With LAK on r2SCAN geometries, we obtain for a Ga atom (bonded to 5 O; to 6 O without the defect; 2.36 Å from the defect) at an O vacancy (charge 0; the missing O was bonded to 2 In and 2 Ga; nearest metals In at 1.6 Å, Ga at 2.0 Å, Ga at 2.4 Å, In at 2.6 Å and Zn at 2.9 Å) in am-InGaZnO<sub>4</sub> (remark: such values missed their lab check; a learned potential made the glass) a ⁷¹Ga C_Q of 14.2 MHz.